rev-vdW-DF2 gives WNbSe$_{5}$ in P2$_{1}$/m, No. 11 (under biaxial strain of +0.8% in the (100) plane) a mean density of states in a window of roughly ±0.4 eV centred on E$_{F}$ of 0.234 states/eV per atom, a strain energy per atom of 1.137 meV/atom and an average in-plane stress (tensile positive) of 1.107 GPa. GFN1-xTB (tight binding) predicts that W2TiS2Se4 in P3m1 (remark: doubtful: it relaxed to a cell whose proportions differ from the given one's by over 8%) has a volume of 18.4 Å3/atom. TPSSh gives AlSc$_{4}$YN$_{6}$ in P3m1, No. 156 a volume of 11.4 Å3/atom. r2SCAN meta-GGA predicts that MgPd5Sn in P4/mmm has an elastic constant C$_{33}$ of 161.5 GPa, an elastic constant C$_{44}$ of 66.46 GPa, a ν$_{H}$ of 0.369, a longitudinal sound velocity v$_{l}$ (polycrystalline) of 4.437 km s⁻¹, a v$_{t}$ (polycrystal) of 2.023 km s⁻¹ and a Debye temperature derived from elastic moduli of 264.5 K. WC predicts that RbCoGaF6 in P-31m has a net magnetization of 0.36 Bohr magnetons per atom. DFT (PBEsol) predicts that SnAu$_{2}$Lu in Fm-3m, No. 225 has a mean density of states in a window of roughly ±0.4 eV centred on E$_{F}$ of 0.337 states/eV per atom and a highest phonon frequency at q = 0 for the cell used in the calculation of 118.8 cm^-1. SevenNet-0 (machine-learned potential) predicts that V$_{2}$Hf$_{3}$C$_{3}$N$_{2}$ in I4/mmm, No. 139 has a heat of formation of -1.08 eV per atom. DFT (PBEsol) gives CuFeSr$_{2}$P$_{2}$ in P-6m2, No. 187 (remark: not the ground state) a heat of formation of -0.68 eV per atom. DFT (PBEsol) gives Ni$_{4}$Co$_{3}$ in R3, No. 146 (+3% shear deformation between [1-100] and [0001]) a mean density of states in a window of roughly ±0.2 eV centred on E$_{F}$ of 1.130 states/eV per atom, an electron spin polarization in an energy window around E$_{F}$ of -71.39 %, a largest local spin magnetic moment μ$_{spin}$ of 1.632 μ_B, a strain energy per atom of 3.104 meV/atom and a τ of 3.176 GPa. r2SCAN meta-GGA predicts that bromoform (CHBr$_{3}$) in P6$_{3}$, No. 173 (pressure: 2 GPa) has a computed smallest direct gap of 3.925 eV. r2SCAN meta-GGA predicts that ZnPbTe$_{2}$ in R-3m, No. 166 (pressure: 1.5 GPa) has a volume of 28.0 Å3/atom. GLLB-SC predicts that Sb$_{2}$Si$_{3}$S$_{9}$ in P6$_{3}$/m, No. 176 has an average electron effective mass of 0.84 m_0. DFT (PBEsol) predicts that La5CoSn in P4/mmm (-2.4% biaxial strain in the (001) plane) has a spectral reflectance at 589 nm of 62.68 %, a refractive index n (λ = 589 nm) of 2.830, an extinction coefficient at 589 nm of 3.958, a refractive index n (λ = 193 nm) of 0.823 and an extinction coefficient at 193 nm of 2.115. r2SCAN+rVV10 gives GaLaH$_{6}$ in R-3m, No. 166 a heat of formation of -0.21 eV per atom. AM05 gives cubic strontium stannate in Pm-3m, No. 221 an average electron effective mass of 0.20 m_0. SCAN+rVV10 gives Nb$_{2}$Pt$_{3}$S$_{8}$ in P-3m1, No. 164 a heat of formation of -0.72 eV per atom. DFT (PBEsol) gives SrAu2Zn2 in P4/nmm a volume of 20.7 Å3/atom. PET-OMat-S+D3(BJ) (machine-learned potential) predicts that monoclinic Bi2TeSeS in C2/m has a volume of 29.1 Å3/atom. DFT-LDA predicts that Zr$_{3}$Sc$_{2}$N$_{4}$ in P-3m1, No. 164 has a volume of 12.5 Å3/atom. HSE06 hybrid DFT gives AuCa$_{2}$O$_{2}$I in R-3m, No. 166 a computed electronic band gap of 2.88 eV. DFT (PBEsol) gives a 2D slab of InSbSnTe$_{4}$ (remark: doubtful) an IP of 4.72 eV. PET-OMat-S (machine-learned potential) gives Ni$_{6}$Co$_{2}$MnFe$_{3}$ in Pm, No. 6 a heat of formation of -0.03 eV per atom. DFT (PBEsol) predicts that Sc2FeCo3 in R-3m (+1.6% biaxial strain in the (0001) plane, other dimensions held) has a mean density of states in a window of roughly ±0.2 eV centred on E$_{F}$ of 1.107 states/eV per atom, an electron spin polarization in an energy window around E$_{F}$ of -27.81 %, a largest local spin magnetic moment μ$_{spin}$ of 2.059 μ_B, a magnetocrystalline anisotropy energy (positive for an easy axis) of -0.093 meV/atom, an E$_{MCA}$/V (easy axis positive) of -1.109 MJ/m³ and an orbital contribution to the magnetic moment of the most magnetic element of 0.043 μ_B. DFT (PBEsol) predicts that Pb$_{3}$Al$_{2}$La$_{2}$Ge in P3m1, No. 156 (uniaxially strained by -1.6% along [11-20]) has a lattice constant a of 4.862 angstrom, a lattice parameter c of 10.86 angstrom, a ρ of 7.765 g/cm3, an average nearest-neighbor distance ⟨d$_{NN}$⟩ of 2.927 angstrom, a minimum first-shell distance around Pb of 2.795 angstrom and a maximum first-shell Pb–neighbour separation r$_{max}$ of 2.869 angstrom. r2SCAN+SOC predicts that Cu$_{4}$U$_{2}$As$_{5}$ in I4/mmm, No. 139 has a net magnetization of 0.34 Bohr magnetons per atom. M05-2X gives HgZn4SSe4 in R3m a computed electronic band gap of 3.69 eV. DFT (PBEsol) gives NbZr$_{2}$ScC$_{4}$ in P-1, No. 2 a heat of formation of -0.80 eV per atom. PBEsol+DMFT predicts that Pt7Pd in Fm-3m (+0.75% biaxial strain in the (001) plane) has a maximum dynamically screened moment of a d shell in the paramagnetic state of 0.103 μ_B, a largest instantaneous d-shell magnetic moment of 0.762 μ_B and a mass enhancement factor of 1.020. rVV10 gives TiSHCl in R3m, No. 160 (under biaxial strain of -0.8% in the (0001) plane) an average electron effective mass of 1.57 m_0. DFT (PBEsol) predicts that PbBi$_{2}$FeO$_{6}$ in R3, No. 146 (R3 ordering, 42% unlike pairs) (remark: doubtful: the cells may be in different spin or electronic states, so their differences needn't come from the stated change) has a computed electronic band gap of 0.00 eV. DFT-LDA gives GeBi$_{2}$Se$_{2}$Te$_{2}$ in R-3m, No. 166 an elastic constant C$_{44}$ of 34.71 GPa, a ν$_{H}$ of 0.325, a longitudinal sound velocity v$_{l}$ (polycrystalline) of 3.241 km s⁻¹, a v$_{t}$ (polycrystal) of 1.650 km s⁻¹ and a Debye temperature derived from elastic moduli of 183.0 K. HSE06 hybrid DFT gives Mg2CuGaSe4 in I-4 (at 2 GPa) a volume of 23.4 Å3/atom.